Simulation summary

Calculations on Y2SbTe2S [P-3m1] with MACE-MPA-0 (machine-learned potential) yield an elastic constant C11 of 63.85 GPa, an elastic constant C12 of 41.90 GPa, an elastic constant C13 of 30.16 GPa, an elastic constant C33 of 46.25 GPa and an elastic constant C44 of -76.36 GPa.
Calculations on Ta2NbCN2 [Pm] with MACE-MPA-0 (machine-learned potential) yield a lowest optical phonon at the zone centre (negative if imaginary) of 81.53 cm⁻¹.
With GLLB-SC, we obtain for In3GaS4 [I422] (0.5 GPa) a calculated band gap of 0.8 eV.
With r²SCAN, we obtain for TiV4Si3 [I4/mcm] (biaxially strained by +3% in the (001) plane) an energy relative to the unstrained cell of 29.69 meV/atom and a mean in-plane stress, positive in tension of 11.66 GPa.
Calculations on CrFeAs2 [P-3m1] (biaxially strained by +1.5% in the (0001) plane) with PBE yield a lattice constant a of 3.697 Å, a lattice constant c of 5.173 Å, a density of 6.988 g/cm³, a mean distance to the nearest neighbour of 2.466 Å, a shortest distance from As to its first shell of neighbours of 2.435 Å and a longest distance from As to its first shell of neighbours of 2.561 Å.
With SCAN, we obtain for BaSnHfZrO6 [R3m] a calculated band gap of 3.5 eV.
Calculations on CoNiSi4 [C2/m] (biaxially strained by +0.75% in the (001) plane) with SevenNet-l3i5 (machine-learned potential) yield a volume of 13 Å³ per atom.
With PBEsol, we obtain for MnFe2Ga [I4/mmm] (biaxially strained by +0.75% in the (001) plane) a volume of 11 Å³ per atom.
Calculations on HAlO2 [Pnnm] with PBE+D3(BJ) yield a calculated smallest direct gap of 6.140 eV.
Calculations on Ba4Ti3O10 [Cmce] with PBEsol (remark: doubtful) yield a hole mass (harmonic mean over directions) of 1.626 m_e.
Calculations on TiTaGe2Si2 [C2] with LDA yield a density of states within about 0.2 eV of the Fermi level of 0.305 states/eV per atom.
Calculations on CaH12O6Br2 [P321] with PBEsol yield a mean electron effective mass of 0.40 electron masses.